| formula | symmetry | case | method | remark | result |
|---|---|---|---|---|---|
| Zr2IrCo intermetallic | R-3m | Va_Zr^{0} center, 32-atom supercell, referenced to the pure elements | GAM | doubtful: it includes the strain energy of another functional's geometry | formation energy E_f 3.9 eV |
| Rb2GeClI3 | Immm | - | evGW0@r2SCAN | - | theoretical bandgap 2.0 eV |
| InGa3P2As2 | R3m | N_P center (next to 3 Ga and 1 In), site fraction 1/8 | r2SCAN meta-GGA | - | theoretical E_LUMO − E_HOMO 0.000 eV |
| Li6CuB4O10 | P1 | - | rMGGAC | - | largest local spin magnetic moment μ_spin 0.722 μB |
| Ti2IrCo2PtAl2 | P-4m2 | - | N12 | - | spin polarization around the Fermi energy 16.83 %; largest local spin magnetic moment μ_spin 1.015 μB |
| Ta3Nb4Mn | P4/mmm | (110) surface, 6.8 Å film | DFT (PBEsol) | - | net spin moment 0.0 μ_B/atom |
| RuCoCu4Au3 intermetallic | Imm2 | - | HSE06 hybrid DFT | doubtful: it includes the strain energy of another functional's geometry | ΔE_mix vs. I4/mmm RuCu4Au4 and I4/mmm RuCo4Cu4 -19.59 meV atom⁻¹ |
| CsKSiH6 | F-43m | (110) surface, 11.4 Å film | r2SCAN meta-GGA | - | E_vac − E_CBM 1.8 eV |
| BiTeSe4 | P-1 | Pb substituting for Bi, 1 in 6 | rVV10 | - | ΔE_sub 0.2 eV |
| Hf8Al4CN3 | P-3m1 | Va_Hf^{0} center (site 4 of 4), supercell of 48 atoms | HSE06 hybrid DFT | - | DOS near EF (about ±0.4 eV) 0.274 states/eV per atom |
| barium magnesium aluminum germanide Ba2MgAl3Ge4 | C222 | Ga_Al center (5-fold site), site fraction 1/9 | r2SCAN meta-GGA | - | DOS near EF (about ±0.4 eV) 0.268 states/eV per atom |
| HfSHBr | - | Ta_Hf center in a sheet, site fraction 1/9 | PBEsol+SOC | doubtful | work function 4.8 eV |
| zirconium manganese sulfide Zr6MnS2 | P31m | Mn_S^{0} center, supercell of 27 atoms | HISS | doubtful | total spin moment per cell 10.89 μB |
| TiPt8 | - | (100) film, about 8 Å thick, with Pd for the outermost Pt | DFT (PBEsol) | - | nearest-neighbor distance averaged over all atoms 2.671 angstrom; geometric thickness (center to center of the outermost atoms) 6.862 angstrom; minimum distance d_min from a substitution site to any atom in the rest of the slab 2.647 angstrom |
| Pt4GaSn intermetallic | P4/mmm | - | r2SCAN meta-GGA | - | a-axis lattice constant 3.948 angstrom; unit cell dimension c 6.912 angstrom |
| iron nickel boride FeNiB2 | P21/m | (010) face, film thickness 7.5 Å | DFT (PBEsol) | - | net spin moment 0.1 μ_B/atom |